Computed values

Task: estimate the r2SCAN+rVV10 result for the fcc cobalt(100)/zinc diphosphide (001) interface (remark: this method failed a lab check: work of separation).
Answer: work of separation W_sep 2.15 J m⁻²